Q: What does r2SCAN+rVV10 give for the etch step F(g) → F (on its neighbour Si), with the surface's Si-Si parted (the first reaction of F• near the Si-Si back bond of (*Si)2(*SiF)SiF) on Si(100)-(2×1), with one F on each dimer atom (1.18 nm² cell)?
A: The new Si–F bond length in the product is 1.64 Å.

Q: What does r2SCAN+rVV10 give for the etch step (*O)2SiF(OH) + HF(g) + NH3(g) → (*O)SiF2(OH) + *OH + NH3(g) (HF breaking the Si-O back bond, with NH3 as the proton's relay) on amorphous SiO2 with 4.1 OH per nm² (at a site where one Si atom starts bonded to F at 1.59, O at 1.59, O at 1.61, O at 1.63 Å, 1.45 nm² cell) (remark: one patch of a glass that a learned potential made; one site of one small amorphous model; the reference surface relaxed to a lower form; the surface is metastable, as it has a lower form)?
A: The new Si–F bond length in the product is 1.58 Å and the new O–H bond length in the product is 0.96 Å.